First-principles data

- CaCu$_3$Al$_2$Os$_2$O$_{12}$ (space group Pn$\bar{3}$): r2SCAN+U volume 9.7 Å³/atom
- HfZr$_2$C (space group Cm): r2SCAN meta-GGA volume 18.4 Å³/atom
- Sc$_7$N (space group Cmc2$_1$): r2SCAN meta-GGA (remark: the magnetic order is undecided) net magnetic moment 0.66 μB/atom
- hafnium dinitride (space group I4/mcm): r2SCAN meta-GGA formation energy -0.97 eV/atom
- Ni$_2$Pd$_6$Te (space group C2/m): r2SCAN meta-GGA formation energy -0.08 eV/atom
- Fe$_3$Pt$_4$Cu (space group P4/mmm): r2SCAN meta-GGA density 15.18 g/cm³, energy above competing phases 14 meV/atom, cohesive energy 5.40 eV/atom, states at Fermi level 0.51 per eV per atom
- Mn3Cu4Si (space group R-3m): r2SCAN meta-GGA largest atomic moment 3.58 μB, magnetisation 0.00 T, size of the spin polarisation at Fermi level 0.00 %, lead of parallel spins over the best other order -125 meV per magnetic atom
- MgTaSbO$_6$ (space group Pmn2$_1$): r2SCAN+rVV10 calculated band gap 3.23 eV
- Rh$_3$F$_4$ (space group P1): r2SCAN meta-GGA formation energy -1.31 eV/atom
- MnHfN$_2$ (space group P3m1): r2SCAN meta-GGA gain of the lowest order found, collinear or not, over the try's own 27.1 meV per magnetic atom, gain of a non-collinear order with the crystal held 38.4 meV per magnetic atom, angle between the nearest spins that lie on no one line 120 °, gain of a non-collinear order over the lowest collinear one 27.1 meV per magnetic atom, gain of a non-coplanar order over the lowest flat or collinear one 0.0 meV per magnetic atom, lead of the lowest order, collinear or not, over parallel spins 360 meV per magnetic atom
- Zn$_3$BN$_3$ (space group P3): r2SCAN meta-GGA density 4.88 g/cm³, energy above competing phases 83 meV/atom, cohesive energy 3.90 eV/atom
- Ta$_4$Mn$_7$Si (space group P$\bar{3}$m1): r2SCAN meta-GGA bulk modulus 189 GPa
- Bi2Te3-type diindium tritelluride (space group R$\bar{3}$m): r2SCAN+rVV10 density 6.57 g/cm³, cohesive energy 2.93 eV/atom, states at Fermi level 0.218 per eV per atom; vs experiment: In2Te3 (F-43m): density 5.798 g/cm³ (X-ray), cohesive energy 2.72 eV per atom (heats of formation)
- FePd2Be3 (space group P4/mmm): r2SCAN meta-GGA largest atomic moment 1.43 μB, magnetisation 0.20 T
- Fe$_2$CoNi (101) surface (space group P4/mmm): r2SCAN meta-GGA work function 4.28 eV
- GeVO$_4$ (space group Cmmm): r2SCAN+U shear modulus 146 GPa, Young's modulus 370 GPa